Relaxed structures from a DFT study of Si(OEt)4 adsorbed on GaN(0001), with NH2 on three in four of the top Ga atoms and NH3 on the rest

They can include metastable forms and reference structures, such as a clean host or a free molecule. Learned potentials proposed many of the starting structures, and made any amorphous part.

A slab (C8Ga48H56N60O4Si), relaxed in r2SCAN+rVV10 with the first 57 atoms held:
177
Lattice="11.0056 0 0 -5.5028 9.5311 0 0 0 36" pbc="T T F"
H 1.828 0.011 5
H -0.904 1.588 5
H 1.828 3.165 5
H 7.331 3.188 5
H 4.598 4.766 5
H 7.33 6.342 5
H 1.827 6.365 5
H -0.904 7.942 5
H 1.828 9.52 5
N 7.339 0.003 6.02
N 4.586 1.588 5.954
N 10.085 1.588 6.02
N 1.836 3.18 6.02
N 7.339 3.174 6.02
N -0.917 4.766 5.954
N 4.582 4.766 6.02
N -3.667 6.357 6.02
N 1.836 6.351 6.02
N -0.921 7.942 6.02
N 4.586 7.943 5.954
N -3.667 9.528 6.02
Ga 3.708 0.068 6.603
Ga 0.917 1.588 6.64
Ga 6.341 1.589 6.604
Ga 3.708 3.109 6.603
Ga -1.795 3.245 6.604
Ga 0.839 4.766 6.603
Ga 6.42 4.766 6.64
Ga -1.795 6.286 6.603
Ga 3.708 6.422 6.603
Ga 0.917 7.943 6.64
Ga 6.342 7.943 6.603
Ga 3.708 9.463 6.604
N 3.668 0 8.56
N 9.171 0 8.56
N 0.917 1.589 8.56
N 6.42 1.589 8.56
N -1.834 3.177 8.56
N 3.668 3.177 8.56
N 0.917 4.766 8.56
N 6.42 4.766 8.56
N -1.834 6.354 8.56
N 3.668 6.354 8.56
N -4.586 7.943 8.56
N 0.917 7.943 8.56
Ga 1.834 0 9.198
Ga 7.337 0 9.198
Ga -0.917 1.589 9.198
Ga 4.586 1.589 9.198
Ga 1.834 3.177 9.198
Ga 7.337 3.177 9.198
Ga -0.917 4.766 9.198
Ga 4.586 4.766 9.198
Ga -3.668 6.354 9.198
Ga 1.834 6.354 9.198
Ga -0.917 7.943 9.198
Ga 4.586 7.943 9.198
N 1.835 0.003 11.144
N -0.911 1.586 11.137
N 4.586 1.588 11.146
N 1.831 3.172 11.137
N 7.338 3.184 11.137
N -0.918 4.767 11.146
N 4.592 4.765 11.137
N 1.833 6.36 11.136
N 7.333 6.354 11.143
N -0.915 7.94 11.143
N 4.587 7.944 11.147
N 1.83 9.529 11.138
Ga 9.165 0.005 11.782
Ga 0.917 1.588 11.805
Ga 6.427 1.594 11.78
Ga 3.665 3.183 11.778
Ga 9.172 3.169 11.782
Ga 0.924 4.768 11.777
Ga 6.422 4.766 11.804
Ga 3.666 6.348 11.779
Ga -1.84 6.357 11.789
Ga -4.581 7.946 11.791
Ga 0.917 7.943 11.803
Ga -1.832 9.527 11.788
N 9.158 0.007 13.724
N 0.918 1.586 13.745
N 6.431 1.601 13.722
N 3.662 3.187 13.717
N 9.177 3.162 13.723
N 0.929 4.77 13.715
N 6.422 4.766 13.744
N 3.665 6.345 13.718
N -1.846 6.352 13.741
N 0.916 7.944 13.741
N -4.582 7.952 13.744
N -1.823 9.526 13.74
Ga 4.591 1.603 14.283
Ga -0.908 4.759 14.281
Ga 4.573 7.942 14.282
Ga 1.85 0.011 14.402
Ga 7.323 0.004 14.391
Ga -0.91 1.576 14.402
Ga 1.831 3.181 14.392
Ga 7.348 3.188 14.397
Ga 4.587 4.763 14.396
Ga 1.836 6.357 14.398
Ga 7.322 6.352 14.409
Ga -0.911 7.928 14.403
N 7.188 0.08 16.307
N 1.969 0.171 16.301
N 10.098 1.42 16.324
N 4.644 1.695 16.278
N 1.731 3.194 16.308
N 7.486 3.248 16.314
N -0.857 4.65 16.262
N 4.621 4.666 16.311
N 1.896 6.44 16.313
N 7.119 6.426 16.311
N -0.848 7.743 16.297
N 4.467 7.931 16.276
H 4.689 2.7 16.54
H -0.005 4.11 16.511
H 3.572 7.469 16.531
H 5.487 1.183 16.585
H 1.849 2.212 16.574
H -1.714 4.162 16.568
H 5.418 5.243 16.593
H 0.989 6.826 16.594
H -3.655 7.355 16.645
H 5.257 7.387 16.637
H 4.496 8.913 16.596
H 8.065 0.423 16.693
H 3.79 1.277 16.655
H -0.081 1.887 16.689
H 9.332 1.981 16.692
H 7.315 2.316 16.684
H 2.553 3.644 16.703
H 6.721 3.8 16.691
H 3.825 5.162 16.703
H 1.882 5.507 16.715
H -0.803 5.577 16.689
H -1.729 7.47 16.714
H 1.63 8.659 16.66
H 1.084 0.117 16.791
H -0.509 8.548 16.811
H -2.883 9.073 16.757
H 7.665 5.776 16.869
H 8.681 3.714 18.71
H 2.428 7.813 18.693
H -4.351 8.024 18.668
H 0.329 9.197 18.72
H 1.703 0.962 18.848
H 0.177 4.01 18.814
O -1.968 5.694 18.964
O -2.387 8.297 19.235
C -1.861 4.353 19.467
C -3.789 8.444 19.51
H 2.667 9.399 19.456
O 0.035 7.349 19.6
C 2.162 8.434 19.551
C 0.665 8.63 19.594
C 1.379 0.372 19.707
C -0.426 3.944 19.721
H 0.298 0.491 19.816
Si -1.539 7.02 19.795
H -0.395 2.91 20.073
H -2.45 4.276 20.386
H -4.055 7.864 20.401
H 0.033 4.576 20.485
H 2.516 7.939 20.457
H 0.372 9.197 20.487
H 1.863 0.768 20.602
O -1.88 6.696 21.359
H -1.654 9.369 21.879
H -0.163 7.389 22.281
C -1.243 7.33 22.465
C -1.816 8.707 22.731
H -2.89 8.645 22.915
H -1.396 6.678 23.328
H -1.341 9.154 23.607

A slab (C8Ga48H56N60O4Si), relaxed in r2SCAN+rVV10 with the first 57 atoms held:
177
Lattice="11.0056 0 0 -5.5028 9.5311 0 0 0 36" pbc="T T F"
H 1.828 0.011 5
H -0.904 1.588 5
H 1.828 3.165 5
H 7.331 3.188 5
H 4.598 4.766 5
H 7.33 6.342 5
H 1.827 6.365 5
H -0.904 7.942 5
H 1.828 9.52 5
N 7.339 0.003 6.02
N 4.586 1.588 5.954
N 10.085 1.588 6.02
N 1.836 3.18 6.02
N 7.339 3.174 6.02
N -0.917 4.766 5.954
N 4.582 4.766 6.02
N -3.667 6.357 6.02
N 1.836 6.351 6.02
N -0.921 7.942 6.02
N 4.586 7.943 5.954
N -3.667 9.528 6.02
Ga 3.708 0.068 6.603
Ga 0.917 1.588 6.64
Ga 6.341 1.589 6.604
Ga 3.708 3.109 6.603
Ga -1.795 3.245 6.604
Ga 0.839 4.766 6.603
Ga 6.42 4.766 6.64
Ga -1.795 6.286 6.603
Ga 3.708 6.422 6.603
Ga 0.917 7.943 6.64
Ga 6.342 7.943 6.603
Ga 3.708 9.463 6.604
N 3.668 0 8.56
N 9.171 0 8.56
N 0.917 1.589 8.56
N 6.42 1.589 8.56
N -1.834 3.177 8.56
N 3.668 3.177 8.56
N 0.917 4.766 8.56
N 6.42 4.766 8.56
N -1.834 6.354 8.56
N 3.668 6.354 8.56
N -4.586 7.943 8.56
N 0.917 7.943 8.56
Ga 1.834 0 9.198
Ga 7.337 0 9.198
Ga -0.917 1.589 9.198
Ga 4.586 1.589 9.198
Ga 1.834 3.177 9.198
Ga 7.337 3.177 9.198
Ga -0.917 4.766 9.198
Ga 4.586 4.766 9.198
Ga -3.668 6.354 9.198
Ga 1.834 6.354 9.198
Ga -0.917 7.943 9.198
Ga 4.586 7.943 9.198
N 1.835 0.005 11.143
N -0.913 1.586 11.138
N 4.586 1.587 11.147
N 1.829 3.173 11.137
N 7.337 3.183 11.138
N -0.919 4.766 11.146
N 4.592 4.765 11.136
N 1.831 6.361 11.136
N 7.334 6.354 11.143
N -0.915 7.941 11.144
N 4.587 7.945 11.146
N 1.828 9.529 11.138
Ga 9.163 0.005 11.782
Ga 0.916 1.588 11.805
Ga 6.427 1.593 11.782
Ga 3.664 3.182 11.776
Ga 9.171 3.17 11.783
Ga 0.923 4.767 11.778
Ga 6.421 4.766 11.803
Ga 3.666 6.349 11.774
Ga -1.839 6.356 11.789
Ga -4.581 7.948 11.789
Ga 0.916 7.944 11.804
Ga -1.834 9.526 11.792
N 9.154 0.005 13.723
N 0.914 1.589 13.745
N 6.432 1.6 13.725
N 3.66 3.185 13.714
N 9.174 3.163 13.726
N 0.927 4.769 13.717
N 6.422 4.769 13.741
N -1.844 6.349 13.74
N 3.664 6.346 13.711
N 0.913 7.945 13.744
N -4.582 7.957 13.74
N -1.829 9.525 13.745
Ga 4.591 1.602 14.282
Ga -0.909 4.756 14.287
Ga 4.576 7.94 14.279
Ga 1.839 0.017 14.41
Ga 7.321 0.002 14.401
Ga 10.091 1.576 14.4
Ga 1.83 3.18 14.396
Ga 7.345 3.191 14.398
Ga 4.583 4.763 14.386
Ga 1.838 6.358 14.393
Ga 7.322 6.361 14.403
Ga -0.916 7.925 14.403
N 7.184 0.077 16.321
N 2.003 0.153 16.31
N 10.078 1.42 16.316
N 4.632 1.701 16.276
N 1.734 3.199 16.309
N 7.472 3.271 16.317
N -0.853 4.664 16.281
N 4.627 4.684 16.301
N 1.907 6.436 16.308
N 7.137 6.386 16.299
N -0.834 7.74 16.302
N 4.465 7.963 16.263
H 4.682 2.704 16.538
H -0.005 4.121 16.541
H 5.422 5.285 16.545
H 3.574 7.497 16.521
H 5.466 1.181 16.595
H 3.764 1.289 16.633
H 1.835 2.222 16.595
H -1.717 4.194 16.595
H 1.001 6.829 16.581
H 4.469 8.957 16.554
H 8.049 0.462 16.694
H -0.069 1.81 16.696
H 9.354 2.025 16.697
H 7.348 2.336 16.699
H 2.56 3.643 16.702
H 6.667 3.78 16.672
H 3.83 5.178 16.693
H 1.88 5.498 16.7
H -0.782 5.613 16.657
H -3.668 7.275 16.742
H 5.247 7.462 16.688
H 1.671 8.66 16.689
H -2.82 9.014 16.65
H 7.657 5.673 16.798
H -1.703 7.495 16.761
H -0.434 8.532 16.792
H 1.166 0.021 16.869
H -1.823 9.463 18.545
H 6.017 5.35 18.58
H 4.264 9.399 18.721
H 3.621 6.96 18.795
H 0.06 7.797 18.888
H 7.659 4.847 19.013
O 5.951 8.325 19.084
H 6.061 2.969 19.261
C 6.651 5.021 19.409
O -2.523 7.719 19.391
C 4.639 8.734 19.504
C -1.701 8.89 19.47
H 0.386 9.371 19.63
C 3.711 7.555 19.706
C -0.258 8.489 19.67
C 6.096 3.756 20.018
H 2.712 7.909 19.972
Si -3.99 7.613 20.095
H -2.041 9.528 20.293
H 5.084 3.921 20.392
O 6.707 6.049 20.4
H 4.728 9.317 20.425
H 4.07 6.907 20.508
H -0.121 8.001 20.637
H 6.723 3.417 20.845
O -4.082 8.393 21.517
H -1.902 6.885 22.194
C -3.751 7.826 22.785
H -1.717 8.542 22.798
H 6.715 6.883 22.91
C -2.26 7.605 22.933
H -4.113 8.529 23.538
H -2.033 7.215 23.927

A slab (C8Ga48H56N60O4Si), relaxed in r2SCAN+rVV10 with the first 57 atoms held:
177
Lattice="11.0056 0 0 -5.5028 9.5311 0 0 0 36" pbc="T T F"
H 1.828 0.011 5
H -0.904 1.588 5
H 1.828 3.165 5
H 7.331 3.188 5
H 4.598 4.766 5
H 7.33 6.342 5
H 1.827 6.365 5
H -0.904 7.942 5
H 1.828 9.52 5
N 7.339 0.003 6.02
N 4.586 1.588 5.954
N 10.085 1.588 6.02
N 1.836 3.18 6.02
N 7.339 3.174 6.02
N -0.917 4.766 5.954
N 4.582 4.766 6.02
N -3.667 6.357 6.02
N 1.836 6.351 6.02
N -0.921 7.942 6.02
N 4.586 7.943 5.954
N -3.667 9.528 6.02
Ga 3.708 0.068 6.603
Ga 0.917 1.588 6.64
Ga 6.341 1.589 6.604
Ga 3.708 3.109 6.603
Ga -1.795 3.245 6.604
Ga 0.839 4.766 6.603
Ga 6.42 4.766 6.64
Ga -1.795 6.286 6.603
Ga 3.708 6.422 6.603
Ga 0.917 7.943 6.64
Ga 6.342 7.943 6.603
Ga 3.708 9.463 6.604
N 3.668 0 8.56
N 9.171 0 8.56
N 0.917 1.589 8.56
N 6.42 1.589 8.56
N -1.834 3.177 8.56
N 3.668 3.177 8.56
N 0.917 4.766 8.56
N 6.42 4.766 8.56
N -1.834 6.354 8.56
N 3.668 6.354 8.56
N -4.586 7.943 8.56
N 0.917 7.943 8.56
Ga 1.834 0 9.198
Ga 7.337 0 9.198
Ga -0.917 1.589 9.198
Ga 4.586 1.589 9.198
Ga 1.834 3.177 9.198
Ga 7.337 3.177 9.198
Ga -0.917 4.766 9.198
Ga 4.586 4.766 9.198
Ga -3.668 6.354 9.198
Ga 1.834 6.354 9.198
Ga -0.917 7.943 9.198
Ga 4.586 7.943 9.198
N 1.835 0.005 11.144
N -0.911 1.586 11.137
N 4.585 1.588 11.146
N 1.831 3.172 11.137
N 7.336 3.183 11.137
N -0.919 4.766 11.146
N 4.591 4.764 11.137
N 1.832 6.361 11.136
N 7.332 6.354 11.143
N -0.915 7.941 11.143
N 4.587 7.944 11.146
N 1.829 9.53 11.138
Ga 9.165 0.005 11.78
Ga 0.917 1.588 11.807
Ga 6.425 1.594 11.782
Ga 3.664 3.181 11.781
Ga 9.17 3.168 11.78
Ga 0.924 4.767 11.777
Ga 6.42 4.766 11.803
Ga 3.666 6.348 11.778
Ga -1.84 6.357 11.788
Ga -4.581 7.948 11.79
Ga 0.916 7.944 11.803
Ga -1.834 9.527 11.792
N 9.158 0.007 13.722
N 0.918 1.587 13.747
N 6.428 1.602 13.723
N 3.661 3.184 13.721
N 9.172 3.16 13.721
N 0.928 4.769 13.716
N 6.42 4.768 13.743
N 3.665 6.345 13.717
N -1.846 6.352 13.738
N 0.916 7.945 13.741
N -4.583 7.956 13.741
N -1.826 9.524 13.743
Ga 4.589 1.599 14.293
Ga -0.911 4.755 14.272
Ga 4.573 7.943 14.28
Ga 1.849 0.012 14.414
Ga 7.324 0.005 14.39
Ga 10.094 1.577 14.398
Ga 1.829 3.181 14.398
Ga 7.344 3.19 14.398
Ga 4.584 4.761 14.396
Ga 1.838 6.358 14.394
Ga 7.32 6.359 14.399
Ga -0.91 7.928 14.405
N 7.205 0.087 16.304
N 1.942 0.185 16.307
N 10.093 1.435 16.319
N 4.639 1.676 16.285
N 1.728 3.209 16.316
N 7.469 3.268 16.318
N -0.864 4.673 16.262
N 4.617 4.673 16.311
N 1.893 6.437 16.313
N 7.12 6.396 16.301
N -0.863 7.721 16.299
N 4.474 7.937 16.276
H -0.01 4.145 16.531
H 3.582 7.478 16.542
H 5.481 1.167 16.599
H 1.84 2.229 16.593
H 4.681 2.677 16.555
H -1.725 4.196 16.577
H 5.411 5.259 16.585
H -0.809 5.634 16.611
H 0.983 6.831 16.571
H 5.267 7.397 16.634
H 4.506 8.92 16.59
H 8.094 0.404 16.683
H 3.791 1.253 16.67
H -0.089 1.911 16.679
H 9.324 1.988 16.69
H 7.355 2.324 16.683
H 2.559 3.652 16.7
H 6.653 3.757 16.678
H 3.818 5.166 16.701
H 1.858 5.498 16.702
H -3.622 7.279 16.722
H -1.776 7.5 16.68
H 1.611 8.674 16.668
H 1.046 0.197 16.779
H 7.623 5.665 16.793
H -0.516 8.501 16.847
H -2.956 9.091 16.824
H -0.127 6.441 18.584
H -4.879 8.531 18.732
H 6.516 0.966 18.815
H 6.498 6.069 18.83
H 1.945 8.158 18.84
H -1.524 5.452 19.04
O -2.886 8.241 19.005
O -0.522 9.194 19.046
H 0.592 4.168 19.279
C -0.615 5.932 19.424
C -4.224 8.1 19.495
C 6.193 0.231 19.556
C 6.421 6.652 19.749
C 1.77 8.719 19.761
C 0.315 4.911 20.03
Si -1.575 8.36 19.964
H 2.706 9.206 20.049
H 5.392 6.582 20.111
H 1.227 5.389 20.39
O -0.994 6.901 20.41
H -4.339 8.698 20.404
H 5.977 0.761 20.491
H 7.08 6.212 20.499
H 1.492 8.013 20.546
H -0.164 4.4 20.868
O -1.919 9.147 21.339
H -2.93 6.945 22.589
H -0.749 8.12 22.707
C -1.68 8.693 22.671
H -3.768 8.417 23.121
C -2.833 7.857 23.18
H 3.95 0.058 23.283
H -2.666 7.573 24.221

A slab (C8Ga48H56N60O4Si), relaxed in r2SCAN+rVV10 with the first 57 atoms held:
177
Lattice="11.0056 0 0 -5.5028 9.5311 0 0 0 36" pbc="T T F"
H 1.828 0.011 5
H -0.904 1.588 5
H 1.828 3.165 5
H 7.331 3.188 5
H 4.598 4.766 5
H 7.33 6.342 5
H 1.827 6.365 5
H -0.904 7.942 5
H 1.828 9.52 5
N 7.339 0.003 6.02
N 4.586 1.588 5.954
N 10.085 1.588 6.02
N 1.836 3.18 6.02
N 7.339 3.174 6.02
N -0.917 4.766 5.954
N 4.582 4.766 6.02
N -3.667 6.357 6.02
N 1.836 6.351 6.02
N -0.921 7.942 6.02
N 4.586 7.943 5.954
N -3.667 9.528 6.02
Ga 3.708 0.068 6.603
Ga 0.917 1.588 6.64
Ga 6.341 1.589 6.604
Ga 3.708 3.109 6.603
Ga -1.795 3.245 6.604
Ga 0.839 4.766 6.603
Ga 6.42 4.766 6.64
Ga -1.795 6.286 6.603
Ga 3.708 6.422 6.603
Ga 0.917 7.943 6.64
Ga 6.342 7.943 6.603
Ga 3.708 9.463 6.604
N 3.668 0 8.56
N 9.171 0 8.56
N 0.917 1.589 8.56
N 6.42 1.589 8.56
N -1.834 3.177 8.56
N 3.668 3.177 8.56
N 0.917 4.766 8.56
N 6.42 4.766 8.56
N -1.834 6.354 8.56
N 3.668 6.354 8.56
N -4.586 7.943 8.56
N 0.917 7.943 8.56
Ga 1.834 0 9.198
Ga 7.337 0 9.198
Ga -0.917 1.589 9.198
Ga 4.586 1.589 9.198
Ga 1.834 3.177 9.198
Ga 7.337 3.177 9.198
Ga -0.917 4.766 9.198
Ga 4.586 4.766 9.198
Ga -3.668 6.354 9.198
Ga 1.834 6.354 9.198
Ga -0.917 7.943 9.198
Ga 4.586 7.943 9.198
N 1.835 0.004 11.142
N -0.912 1.587 11.138
N 4.587 1.588 11.146
N 1.83 3.173 11.137
N 7.337 3.183 11.138
N -0.919 4.766 11.146
N 4.592 4.766 11.137
N 1.833 6.36 11.137
N 7.334 6.354 11.143
N -0.914 7.94 11.143
N 4.587 7.945 11.146
N 1.83 9.529 11.138
Ga 9.165 0.005 11.782
Ga 0.917 1.588 11.804
Ga 6.427 1.592 11.783
Ga 3.664 3.183 11.777
Ga 9.171 3.17 11.782
Ga 0.924 4.767 11.778
Ga 6.421 4.767 11.805
Ga 3.667 6.349 11.778
Ga -1.84 6.357 11.789
Ga -4.581 7.947 11.788
Ga 0.918 7.944 11.804
Ga -1.833 9.526 11.787
N 9.158 0.006 13.725
N 0.919 1.586 13.744
N 6.432 1.599 13.726
N 3.662 3.186 13.715
N 9.174 3.164 13.725
N 0.927 4.769 13.717
N 6.422 4.769 13.744
N 3.667 6.346 13.717
N -1.847 6.352 13.741
N 0.917 7.944 13.743
N -4.583 7.955 13.738
N -1.824 9.523 13.736
Ga 4.588 1.599 14.28
Ga -0.91 4.758 14.283
Ga 4.575 7.943 14.285
Ga 1.85 0.01 14.403
Ga 7.324 0.002 14.399
Ga -0.911 1.577 14.397
Ga 1.832 3.179 14.394
Ga 7.345 3.19 14.398
Ga 4.586 4.762 14.395
Ga 1.84 6.356 14.394
Ga 7.319 6.362 14.405
Ga -0.912 7.927 14.401
N 7.205 0.068 16.32
N 1.961 0.176 16.297
N 10.104 1.441 16.316
N 4.626 1.683 16.27
N 1.734 3.198 16.308
N 7.46 3.267 16.319
N -0.86 4.686 16.278
N 4.618 4.662 16.309
N 1.905 6.436 16.309
N 7.116 6.38 16.303
N -0.822 7.75 16.299
N 4.489 7.938 16.279
H 4.664 2.685 16.54
H -0.011 4.154 16.548
H 5.469 1.179 16.586
H 3.77 1.257 16.64
H 1.852 2.219 16.587
H -1.72 4.215 16.598
H 5.404 5.252 16.594
H -0.799 5.647 16.63
H 0.998 6.826 16.581
H 5.29 7.408 16.637
H 3.604 7.469 16.55
H 4.508 8.92 16.596
H 8.069 0.455 16.692
H -0.074 1.916 16.667
H 9.342 1.999 16.695
H 7.372 2.323 16.687
H 2.556 3.648 16.702
H 6.624 3.729 16.671
H 3.815 5.145 16.703
H 1.883 5.501 16.706
H 1.707 8.646 16.677
H 1.062 0.168 16.765
H 7.554 5.591 16.766
H -3.585 7.221 16.777
H -1.707 7.609 16.769
H -0.372 8.534 16.76
H -2.945 9.053 16.788
H 5.294 0.137 18.64
H -2.444 5.932 18.599
H 0.459 0.351 18.7
H 0.792 2.837 18.785
H -0.075 6.792 18.756
H 6.218 2.455 18.877
O -2.495 7.892 19.137
H 4.485 2.433 19.252
C -2.103 6.543 19.439
H -0.742 2.343 19.526
C 5.504 0.568 19.626
C 0.801 0.853 19.612
C 5.466 2.079 19.575
C 0.346 2.293 19.621
C -0.607 6.4 19.625
O 2.23 0.811 19.668
H -0.347 5.345 19.741
H 6.495 0.213 19.923
H -2.642 6.209 20.331
Si -2.431 9.083 20.254
H 0.383 0.307 20.465
H -0.266 6.938 20.511
O 4.576 0.061 20.586
H 5.675 2.495 20.562
H 0.639 2.782 20.552
O -3.038 8.474 21.632
H 2.513 1.561 22.437
C -2.776 9.001 22.934
H 1.015 0.781 22.975
C 2.094 0.831 23.133
H -1.694 9.056 23.087
H -3.184 8.279 23.644
H 2.276 1.185 24.149

The free adsorbate (C8H20O4Si), relaxed in r2SCAN+rVV10:
33
C8H20O4Si
Si -0.193 -0.263 0.018
C 3.515 0.759 -0.903
C 2.034 0.644 -1.175
O 1.395 0.082 -0.028
H 3.945 -0.223 -0.701
H 3.695 1.397 -0.038
H 4.026 1.191 -1.765
H 1.851 0.002 -2.045
H 1.598 1.625 -1.386
C -2.782 2.556 -0.981
C -2.394 1.15 -0.589
O -0.975 1.087 -0.437
H -3.864 2.63 -1.106
H -2.472 3.266 -0.214
H -2.304 2.835 -1.921
H -2.875 0.866 0.355
H -2.707 0.431 -1.353
C 1.027 -3.158 -1.319
C -0.362 -2.826 -0.814
O -0.665 -1.442 -0.993
H 1.124 -2.889 -2.372
H 1.784 -2.615 -0.75
H 1.222 -4.227 -1.217
H -1.117 -3.383 -1.375
H -0.465 -3.091 0.243
C -0.924 1.069 3.067
C -0.059 -0.122 2.712
O -0.523 -0.768 1.526
H -1.963 0.762 3.194
H -0.581 1.522 3.999
H -0.88 1.826 2.281
H 0.985 0.18 2.581
H -0.095 -0.872 3.506
